Calculated properties

MgIr2Ga [Fm-3m] was studied in r²SCAN, where its density equals 14.14 g/cm³, its energy above competing phases equals -22 meV/atom, its cohesive energy equals 5.21 eV/atom and its states at Fermi level equals 0.23 per eV per atom.

Within r2SCAN+rVV10, K2TlAs5S9 [P1] is found to have a density of 3.48 g/cm³, an energy above competing phases of 39 meV/atom and a cohesive energy of 3.23 eV/atom.

Within r2SCAN+rVV10, PbSnF4 (lead tin tetrafluoride) [Aem2] is found to have a density of 6.95 g/cm³, an energy above competing phases of -8 meV/atom and a cohesive energy of 4.22 eV/atom. Experimentally, PbSnF4 (tetragonal, P4/nmm) has a density of 6.57 g/cm³ (X-ray density).

Ba5TlGe2 [I4/mcm] was studied in r²SCAN, where its density equals 5.23 g/cm³, its energy above competing phases equals 25 meV/atom, its cohesive energy equals 3.09 eV/atom and its states at Fermi level equals 0.39 per eV per atom.